DFT results

Compound, Case, Functional, Remark, Mean effective coordination number of La, Mean bond length of La [Å], Mean Bader charge of La [e], Mean change in the bond vectors far from the dopants [Å]
unsupported (01-12) slab of corundum-type α-Al2O3 (space group R-3c) containing 8 cation layers, "indices on the 4.8×4.8×13.0 Å cell, (2×2) cell, no passivation, 1 substitutional La on Al per 97 Å² supercell, dopants at mid-slab", r2SCAN+rVV10, not checked against measurements, 5.3, 2.245, 2.05, 0.03